With DFT-r2SCAN, we obtain for Eu1 Ge1 O6 Ru1 (space group P312, No. 149) an average electron effective mass of 46.00 m0. With r2SCAN+rVV10, we obtain for Ag3 Br6 Gd1 (space group C2, No. 5) a mean atoms-in-molecules (AIM) charge on Ag of 0.52 e, a mean atoms-in-molecules (AIM) charge on Gd of 2.01 e and a mean atoms-in-molecules (AIM) charge on Br of -0.60 e. With DFT-r2SCAN, we obtain for CaSc2Zn9 (space group R-3m) an imaginary dielectric function ε2 (interband only) at 3 eV of 13 and an imaginary dielectric function ε2 (interband only) at 5 eV of 7.6. Calculations on phosphophyllite (Zn₂Fe(PO₄)₂·4H₂O) with r2SCAN+U yield an electron effective mass at 11° from the c axis of 0.47 m0, an electron mass parallel to the b-axis of 0.48 m0 and an effective mass of electrons at an angle of 11° to the normal of the (100) plane of 0.52 m0. With DFT-HSE06, we obtain for P1 Sc3 Te2 (space group C2/m, No. 12) a calculated VBM–CBM gap of 0.00 eV. Calculations on At1 Br5 Cs2 Nb1 (space group Fmm2, No. 42) with r2SCAN+rVV10 (remark: One compound that might be among its lowest competing phases, Nb12At21Br (structure by analogy, space group Pcc2, with 68 atoms in its primitive cell), went uncalculated, so the energy above the hull may be too low) yield an E_hull of 13 meV atom⁻¹. With DFT-r2SCAN, we obtain for Ni7 Sb3 (space group C2/m, No. 12) an imaginary dielectric function ε2 (interband only) at 0.5 eV of 96, an imaginary dielectric function ε2 (interband only) at 0.75 eV of 64, an imaginary dielectric function ε2 (interband only) at 1 eV of 42, an imaginary dielectric function ε2 (interband only) at 1.25 eV of 33, an imaginary dielectric function ε2 (interband only) at 1.5 eV of 28 and an imaginary dielectric function ε2 (interband only) at 2 eV of 17. Calculations on Fe8Co2Rh (space group C2/m) with DFT-r2SCAN yield a Fe-3d N(EF) per eV per Fe atom of 0.30, a Co-3d N(EF) per eV per Co atom of 0.20 and a Rh-4d N(EF) per eV per Rh atom of 0.20.